Calculated properties

Task: estimate the r²SCAN ΔSCF on r²SCAN+rVV10 geometries result for a surface Zr atom (bonded to 6 O, and to O and C of the adsorbate; 1.3 Å below the adsorbate-free surface's top heavy atom) beside intact adsorbed CO2 on hydroxylated monoclinic ZrO₂(1̄11) surface (4.5 bridging OH/nm²) (adsorption density 0.75 nm⁻²) (remark: its lab check passed, but had no case like this; its calibration, in a metal, may not carry over; a bond of the surface opens; less sure for a transition metal in a compound).
Answer: Zr 3d5/2 binding energy (referenced to the vacuum level of the adsorbate-free surface, calibrated to one measured line) 186.50 eV